Q: What does ωB97M-V/SMD//B3LYP-D4 give for the first transition state in the aqueous cleavage of the Si-Ge bond of SiH3-GeH3 (a cluster model of SiGe) by water (helped by H3PO4) (3 further explicit waters, etchant at 1 mol/L, direct path with no adduct; at this point: Si-O forms, Si-Ge breaks and H transfer)?
A: The Si-Ge Wiberg bond order (bond to the leaving group) is 0.42, the IAO atomic charge at the Si centre is 0.85 e, the charge of the departing Ge atom in the intrinsic atomic orbital basis is -0.22 e and the forming-bond Si–O Wiberg index is 0.54.